Simulation summary

## AlInNSb (R3m)
GGA-PBEsol results
formation energy: -0.04 eV/atom

## tilasite (AsCaFMgO4)
r²SCAN results
formation energy: -2.73 eV/atom

## CsBe4P3 (P4/mmm), at 4 GPa
HSE results
change in volume: -6.197 %

## Hf2SnS3Se3 (P3m1), +3% biaxial strain in the (0001) plane
rVV10 results
energy relative to the unstrained cell: 17.59 meV/atom
mean in-plane stress, positive in tension: 3.656 GPa

## ordered Zn0.5Cd0.5S0.5Se0.5 (Cm), +0.5% biaxial strain in the (001) plane
r²SCAN results
lowest optical phonon at the zone centre (negative if imaginary): 41.92 cm⁻¹
mean electronic relative permittivity: 5.888
long-wavelength refractive index (mean over directions): 2.426

## Ta10VZr (C2/m)
mBEEF results
density of states within about 0.4 eV of the Fermi level: 1.403 states/eV per atom

## BiNa2Te4Y (P2/m), +2% biaxial strain in the (100) plane
WC results
energy relative to the unstrained cell: 3.695 meV/atom
mean in-plane stress, positive in tension: 0.903 GPa

## CuMoZr2 (P4/mmm)
MACE-MPA-0 (machine-learned potential) results
volume: 18.2 Å³/atom

## ordered Rb0.6Li0.4I (Immm)
r²SCAN results
electron effective mass: 0.32 m_e

## BeCdO2 (I-42d), -1% uniaxial strain along [100]
SCAN+rVV10 results
calculated band gap: 1.84 eV

## Al2Ga2PAsSb2 (Amm2)
GGA-PBEsol results
shear modulus (Hill average): 35.86 GPa
Young's modulus (Hill average): 90.47 GPa
highest zone-centre vibration of the computed cell: 379.6 cm⁻¹
energy of mixing from Ga4PAsSb2 and Al4PAsSb2 in the Amm2 structure: 3.764 meV/atom
Poisson's ratio (Hill average): 0.261
Vickers hardness (empirical estimate): 5.415 GPa

## Al5GaN6 (P31m)
LDA results
volume: 10.4 Å³/atom